[rev-vdW-DF2] trigonal SnNbMoSe6 in P3m1, under an applied pressure of 8 GPa: ΔV/V = -12.03 %
[PBEsol] Ca2TiSiO6 in Fm-3m, +1.5% biaxial strain in the (001) plane: average electron effective mass = 1.00 m0
[PBEsol] tetragonal BaSrHfZrO6 in P42/mmc: V/N = 14.2 Å^3/atom
[HSE06@PBE] orthorhombic ordered Ge0.25Si0.75O2 in Cmmm, +1% isotropic strain within the (001) plane: computed minimum direct band gap = 5.798 eV
[r2SCAN] tetragonal IrCo2Ni in P4/mmm: DOS within ~0.2 eV of EF = 0.907 states/eV per atom, average Fermi velocity = 3.549 10⁵ m/s, degree of spin polarisation around EF = -50.84 %, largest on-site spin moment = 2.073 μ_B
[PBEsol] hexagonal Ru9Rh in P-6m2, +2.4% isotropic strain within the (0001) plane: V/N = 13.8 Å^3/atom
[PBE] tetragonal HfZrCN in P4/mmm, under an applied pressure of 3 GPa: DOS within ~0.2 eV of EF = 0.232 states/eV per atom, average Fermi velocity = 8.642 10⁵ m/s
[PET-OMAD-S+D3(BJ) (machine-learned potential)] monoclinic ordered In0.25Ga0.75Se in Cm, under uniaxial strain of +2.25% in the [100] direction, other dimensions fixed: E_strain = 1.771 meV per atom, uniaxial stress (tension positive) = 0.979 GPa